Task: estimate the HSE06 result for K3CeDy3S8 (R-3m) (remark: 4f levels left out).
Answer: theoretical lowest direct bandgap 2.60 eV

Q: What does HSE06 give for LiInCr4O8 (F-43m)?
A: The theoretical lowest direct bandgap is 4.11 eV.

Q: What does HSE06 give for CsTl2MgF5 (Immm)?
A: The theoretical lowest direct bandgap is 4.85 eV, the theoretical fundamental gap including spin–orbit effects is 4.63 eV and the theoretical spin-orbit-corrected direct band-gap energy is 4.70 eV.

Task: estimate the HSE06 result for Sr3Te4O11 (P-1).
Answer: theoretical lowest direct bandgap 4.42 eV, theoretical fundamental gap including spin–orbit effects 4.36 eV and theoretical spin-orbit-corrected direct band-gap energy 4.40 eV

Task: estimate the HSE06 result for RaSrCuO3 (C2/m).
Answer: theoretical lowest direct bandgap 3.17 eV and theoretical fundamental gap including spin–orbit effects 2.64 eV

Task: estimate the HSE06 result for PbGa2Br4 (Cmmm).
Answer: theoretical lowest direct bandgap 1.89 eV, theoretical fundamental gap including spin–orbit effects 1.46 eV and theoretical spin-orbit-corrected direct band-gap energy 1.53 eV

Q: What does HSE06 give for C7H12AgN5S3 (P-1)?
A: The theoretical lowest direct bandgap is 4.69 eV and the theoretical fundamental gap including spin–orbit effects is 4.56 eV.

Task: estimate the r2SCAN result for SrO (P63/mmc).
Answer: theoretical lowest direct bandgap 3.69 eV
In the lab, SrO (NaCl type, Fm-3m) shows a smallest direct gap of 5.79 eV (single crystal, 2 K, direct gap at X point).

Task: estimate the HSE06 result for Zn2AsBr (I-42d).
Answer: theoretical lowest direct bandgap 2.30 eV and theoretical fundamental gap including spin–orbit effects 2.18 eV

Q: What does r²SCAN+U give for RbIn2NpCl6 (R3)?
A: The theoretical lowest direct bandgap is 2.83 eV and the theoretical fundamental gap including spin–orbit effects is 2.74 eV.

Task: estimate the HSE06 result for C2H2Cu3I2N3 (P2/c).
Answer: theoretical lowest direct bandgap 3.65 eV, theoretical fundamental gap including spin–orbit effects 3.50 eV and theoretical spin-orbit-corrected direct band-gap energy 3.57 eV

Q: What does r2SCAN give for NaCl-type promethium mononitride (remark: 4f levels left out)?
A: The theoretical lowest direct bandgap is 0.29 eV.